{"formula": "Mg₃W₂N₆", "sg": "I4/mmm", "xc": "OFR2", "remark": "doubtful: it includes the strain energy of another functional's geometry", "formation energy [eV/atom]": -0.57}
{"formula": "CuPt₄", "sg": "I4/m", "case": "(001)-plane biaxial strain: +1.6%, cell clamped out of plane", "xc": "DFT-r2SCAN", "lowest optical phonon at the zone centre (negative if imaginary) [cm⁻¹]": 90.19}
{"formula": "Zn₄GaSn", "sg": "Pmmm", "xc": "DFT-PBEsol", "bulk modulus [GPa]": 70}
{"formula": "Bi₂O₂ClI", "sg": "P4mm", "xc": "DFT-PBEsol", "remark": "doubtful", "hole mass (harmonic mean over directions) [m_e]": 0.651}
{"formula": "Ni₂Ge₃O₈", "sg": "C2/m", "xc": "DFT-PBEsol", "elastic Debye temperature [K]": 548.1}
{"formula": "MgZr₃N", "sg": "Pmmm", "case": "-3.6% (100) biaxial strain", "xc": "DFT-HSE06", "volume [Å³/atom]": 18.0}
{"formula": "MgVI₄", "sg": "R-3m", "case": "+2.4% [11-20] uniaxial strain", "xc": "PBE0", "largest spin moment on one atom [μB]": 2.837}
{"formula": "SrAg₂SiS₄", "sg": "I222", "xc": "DFT-r2SCAN", "electron effective mass [m_e]": 0.29}
{"formula": "2H-YCuO₂", "case": "-0.8% [0001] uniaxial strain", "xc": "DFT-PBEsol", "energy relative to the unstrained cell [meV/atom]": 0.653, "uniaxial stress, positive in tension [GPa]": -1.728}
{"formula": "CdHg₂ZnTe₄", "sg": "P-4m2", "case": "+1% (110) biaxial strain", "xc": "DFT-HSE06", "volume [Å³/atom]": 33.9}
{"formula": "Sr₂K₃TlO₄", "sg": "Cm", "xc": "MACE-MPA-0+D3(BJ) (machine-learned potential)", "bulk modulus [GPa]": 30}
{"formula": "bixbyite In₂O₃", "sg": "Ia-3", "case": "+3% (111) biaxial strain", "xc": "PET-MAD-S 1.6+D3(BJ) (machine-learned potential)", "energy relative to the unstrained cell [meV/atom]": 17.84, "mean in-plane stress, positive in tension [GPa]": 7.005}
{"formula": "RuSbAs", "sg": "Pmn21", "xc": "MS1", "computed smallest direct gap [eV]": 0.831}
{"formula": "InSbSSe₂", "sg": "P3m1", "xc": "PET-OMAD-S+D3(BJ) (machine-learned potential)", "shear modulus (Hill average) [GPa]": 23.24, "Young's modulus (Hill average) [GPa]": 60.93, "elastic constant C11 [GPa]": 94.91, "elastic constant C12 [GPa]": 35.65, "elastic constant C13 [GPa]": 32.92, "elastic constant C33 [GPa]": 90.44}
{"formula": "WMoN", "sg": "P4/nmm", "xc": "r²SCAN+SOC", "density of states within about 0.2 eV of the Fermi level [states/eV per atom]": 0.397}
{"formula": "Ba₂Bi₃", "sg": "Immm", "case": "-2% (001) biaxial strain", "xc": "MACE-MPA-0 (machine-learned potential)", "remark": "without LO-TO splitting", "highest zone-center phonon [cm-1]": 98}
{"formula": "Ti₂Si₂TeSe", "sg": "P4mm", "xc": "PET-MAD-S 1.6 (machine-learned potential)", "remark": "doubtful: it relaxed to a cell whose proportions differ from the given one's by over 8%; without LO-TO splitting", "highest zone-center phonon [cm-1]": 400}
{"formula": "RbK₂ScCl₆", "sg": "R-3", "xc": "DFT-r2SCAN", "lowest optical phonon at the zone centre (negative if imaginary) [cm⁻¹]": 59.00, "mean electronic relative permittivity": 2.445, "long-wavelength refractive index (mean over directions)": 1.564, "birefringence (extraordinary less ordinary index)": 0.016}
{"formula": "Ti₂BTe", "sg": "R-3m", "xc": "SOGGA", "volume [Å³/atom]": 15.6}
{"formula": "Al₄P₂AsSb", "sg": "Amm2", "case": "(001)-plane biaxial strain: +1.5%, cell clamped out of plane", "xc": "M06-2X", "computed band gap [eV]": 3.42}
{"formula": "HfCl2", "sg": "R3m", "xc": "optB88-vdW", "volume [Å³/atom]": 20.8}
{"formula": "Mg3Rh2Ir", "sg": "Cmmm", "xc": "r²SCAN+rVV10", "volume [Å³/atom]": 14.6}
{"formula": "La₂AlTe", "sg": "P4/mmm", "xc": "PET-OMat-S (machine-learned potential)", "lowest optical phonon at the zone centre (negative if imaginary) [cm⁻¹]": 51.00}
{"formula": "HfGe2", "sg": "Cmcm", "case": "+1% uniaxial strain along [001]", "xc": "DFT-PBEsol", "remark": "without LO-TO splitting", "highest zone-center phonon [cm-1]": 236}
{"formula": "corundum V₂O₃", "sg": "R-3c", "case": "-1% (11-20) biaxial strain", "xc": "DFT-r2SCAN", "remark": "doubtful; without LO-TO splitting", "highest zone-center phonon [cm-1]": 574}
{"formula": "Y₄TeSe₃F₄", "sg": "Cm", "xc": "DFT-PBEsol", "volume [Å³/atom]": 21.4}
{"formula": "Ni3Si", "sg": "I4/mmm", "case": "on the lattice of Ni3Ge", "xc": "DFT-PBEsol", "remark": "without LO-TO splitting", "highest zone-center phonon [cm-1]": 291}
{"formula": "Mg₄Bi₂O", "sg": "I4/mmm", "xc": "MACE-MPA-0 (machine-learned potential)", "volume [Å³/atom]": 20.3}
{"formula": "MgLaZn₂Ga", "sg": "I-4m2", "xc": "DFT-HSE06", "remark": "doubtful: it includes the strain energy of another functional's geometry", "formation energy [eV/atom]": -0.41}
{"formula": "Na₂SiSeO₆", "sg": "R3", "case": "+1.5% (11-20) biaxial strain", "xc": "DFT-PBEsol", "volume [Å³/atom]": 10.9}
{"formula": "ZrPdIn₂", "sg": "P4/mmm", "xc": "DFT-r2SCAN", "resistivity from phonons at 300 K (in the basal plane) [μΩ cm]": 14.66, "resistivity from phonons at 300 K (along c) [μΩ cm]": 13.47, "electron-phonon coupling constant λ": 0.281, "electrons' mean free path at 300 K [nm]": 11.00}
{"formula": "KAgH₂", "sg": "C2/m", "xc": "AM05", "volume [Å³/atom]": 19.5}